First-principles data

## RuMo2Nb3, (010) film, approx. thickness: 14 Å, orientation: {110} (parent cubic basis), substitution: Co for outermost Ru
DFT-r2SCAN results
magnetization M: 0.09 μB/atom

## Ge2SiC (Pm)
DFT-r2SCAN results
mean density of states in a window of roughly ±0.4 eV centred on E_F: 0.066 states/eV per atom

## CuZnAu6 (P4/mmm)
DFT-r2SCAN results
ρ_calc: 16.58 g cm⁻³
average distance from each atom to its closest neighbor: 2.836 Å
Cu–neighbour distance averaged over the 12 closest atoms: 2.848 Å
Zn–neighbour distance averaged over the 12 closest atoms: 2.857 Å

## Al5Rh4Ir (P4/mmm), (110)-oriented surface, slab thickness = 8.4 Å
DFT-r2SCAN results
average distance from each atom to its closest neighbor: 2.531 Å
film thickness t from the outermost nuclear positions: 6.535 Å
shortest interatomic distance: 2.486 Å